Computed values

| crystal | symmetry | system | functional | result |
|---|---|---|---|---|
| CrGe2F6 | P-1 | neutral F vacancy (site 2 of 3), 36-atom cell | DD-r2SCANH | computed width of the largest electronic gap close to EF 3.412 eV; computed E_gap (HOMO-LUMO) 3.412 eV; total spin moment per cell 15 Bohr magnetons; largest atomic spin magnetic moment 3.382 Bohr magnetons |
| Sb2SeTe2 | #2 | isolated sheet, 2 layers | HSE06+D3 | cleaving energy 0.25 J m⁻² |
| CoCu5Al4 | #12 | - | EAM (force field) | G_Hill 16.04 GPa; Young's modulus (Voigt–Reuss–Hill average) 45.47 GPa; Poisson's ratio νH in the Hill approximation 0.417; vL (polycrystal) 4.540 km s⁻¹; vt (polycrystal) 1.711 km s⁻¹; Debye temperature derived from elastic moduli 236.1 K |
| Ta2Se9 | #2 | - | rVV10 | computed E_gap (HOMO-LUMO) 0.256 eV |